compound; system; theory; remark; result
Ru at the coincidence interface of Rh(111) with Ti-terminated TiN(111); substituting on the most open Rh site, one solute atom per 1.00 nm², matched at 16:13 surface cells, rotated by 13.9°, TiN strained by -0.4% and -0.4%; r2SCAN meta-GGA; "not checked against measurements; an idealized interface, with no sites tried inside the TiN"; segregation energy from a substitutional site in bulk Rh (negative if bound) 0.34 eV
clean Cu(111) surface; "HfI4 adsorbed on a full inhibitor layer of ethanol (bound by EtOH → C2H5O* + ½ H2; 4.7 per nm²), lateral cell area: 1.48 nm²"; optB88-vdW//r2SCAN+rVV10; not checked against measurements; molecular adsorption energy (negative if bound) -0.62 eV
Ta in place of one Ru atom 4.3 Å below the Al-terminated RuAl(100) surface; -; r2SCAN+rVV10 on rescaled rev-vdW-DF2 geometries; the same calculation in rev-vdW-DF2 missed its lab check on pure metals; substitution energy (Ta taken from solid Ta, Ru returned to solid Ru) 0.41 eV
(0001)-oriented hexagonal La2O3 with a hydroxyl-terminated surface carrying 10.0 OH sites per nm²; HfCl4 adsorbed, lateral cell area: 1.20 nm²; HSE06-D3(BJ)//r2SCAN+rVV10; "not checked against measurements; includes a rearrangement of the surface; the slab has a lower form; the surface has many forms, and lower ones may exist"; molecular adsorption energy (negative if bound) -4.25 eV